DFT results

r2SCAN meta-GGA gives the (110) facet of Ba2Lu2O5 (space group Ima2, #46) (terminated by half a plane of Lu, with BaO beneath, from the bulk band edges) an electron affinity of 0.35 eV.
r2SCAN meta-GGA gives the (110) facet of Ag2GaBSe4 (space group I-4, #82) (Se-terminated, with AgB beneath, from the bulk band edges) an electron affinity of 4.33 eV.
HSE06 hybrid DFT gives the (110) facet of copper iron diselenide (CuFeSe2) (space group P-42m, #111) (terminated by half a plane of FeSe, with CuSe beneath, from the bulk band edges) an electron affinity of 4.64 eV.
r2SCAN meta-GGA predicts that the (100) facet of trirutile magnesium bismuthate (terminated by 3 O, with Bi2Mg beneath, from the bulk band edges) has an electron affinity of 7.97 eV.
HSE06 hybrid DFT gives the (10-1) facet of C16H10N4O8Zn2 (space group P2_1/c, #14) (terminated by 2 O (out of H2O4), with half a plane of C, H2O2 (out of H2O4) and CN beneath, from the bulk band edges) an electron affinity of 3.52 eV.
r2SCAN meta-GGA gives the (011) facet of Gd3(BO3)S3 (space group P-1, #2) (S-terminated, with O beneath, from the bulk band edges) an electron affinity of 3.90 eV.
r2SCAN meta-GGA predicts that the (21-31) facet of zinc orthosilicate (Zn2SiO4) (space group R-3, #148) (Zn-terminated, with Zn and 3 O beneath, from the bulk band edges) has an electron affinity of 3.81 eV.
r2SCAN+U gives the (111) surface of Ni2GeO4 (space group Fd-3m) (ending in half a plane of Ni over 4 O, from the bulk band edges) an electron affinity of 2.04 eV.
HSE06 hybrid DFT predicts that the (01-1) facet of Te2O3F2 (space group P-1, #2) (O-terminated, with TeF beneath, from the bulk band edges) has an electron affinity of 2.91 eV.
r2SCAN+rVV10 predicts that the (001) facet of Mg2AuGaSe4 (space group I-42m, #121) (terminated by half a plane of Mg, with 2 Se beneath, from the bulk band edges) has an electron affinity of 5.19 eV.
HSE06 hybrid DFT gives the (001) facet of M'-gadolinium orthotantalate (O-terminated, with O and GdTa beneath, from the bulk band edges) an electron affinity of 2.89 eV.
r2SCAN meta-GGA predicts that the (01-12) facet of Ba4ZrO6 (space group R-3c, #167) (terminated by half a plane of Ba, with O beneath, from the bulk band edges) has an electron affinity of -0.95 eV.
r2SCAN meta-GGA predicts that the (101) facet of anglesite (lead sulphate) (space group Pnma, #62) (Pb-terminated, with 2 O beneath, from the bulk band edges) has an electron affinity of 1.96 eV.
r2SCAN+rVV10 gives the (011) facet of CuAlCOCl4 (space group P-1, #2) (terminated by O (out of OCl), with C, Cl (out of OCl) and Cu beneath, from the bulk band edges) an electron affinity of 2.66 eV.
r2SCAN+rVV10 gives the (101) facet of Cu2GaAlTe4 (space group I-4, #82) (Cu-terminated, with Te, Cu, Te and Al beneath, from the bulk band edges) an electron affinity of 3.88 eV.
HSE06 hybrid DFT predicts that the (001) surface of In2AlSb3 (space group I-4m2) (ending in half a plane of In over Sb and In, from the bulk band edges) has an electron affinity of 3.65 eV.
r2SCAN+rVV10 predicts that the (001) facet of Ba3Bi2Se6 (space group C2/m, #12) (terminated by half a plane of Se, with Bi beneath, from the bulk band edges) has an electron affinity of 4.38 eV.
r2SCAN meta-GGA gives the (001) facet of magnesium chromate(VI) (MgCrO4) (space group C2/m, #12) (O-terminated, with Cr beneath, from the bulk band edges) an electron affinity of 5.63 eV.
HSE06 hybrid DFT predicts that the (001) facet of kyanite-type Al2GeO5 (terminated by 2 O, with Al beneath, from the bulk band edges) has an electron affinity of 2.93 eV.
HSE06 hybrid DFT predicts that the (113) facet of UP2S7 (space group Fddd, #70) (terminated by half a plane of S, with S, half a plane of S and PS beneath, from the bulk band edges) has an electron affinity of 4.82 eV.
r2SCAN meta-GGA gives the (101) facet of Ag2HgSiS4 (space group I-42m, #121) (terminated by half a plane of Hg, with S beneath, from the bulk band edges) an electron affinity of 4.71 eV.
r2SCAN+rVV10 predicts that the (001) facet of BaCaMnTe3 (space group Cmcm, #63) (terminated by half a plane of Ca, with Te beneath, from the bulk band edges) has an electron affinity of 2.89 eV.
r2SCAN meta-GGA predicts that the (110) surface of spinel MgIn2O4 (space group Fd-3m) (ending in half a plane of InO2 over MgInO2, from the bulk band edges) has an electron affinity of 4.37 eV.
r2SCAN+rVV10 predicts that the (100) facet of AuIn5Te8 (space group C2, #5) (InTe2-terminated, with Te beneath, from the bulk band edges) has an electron affinity of 4.32 eV.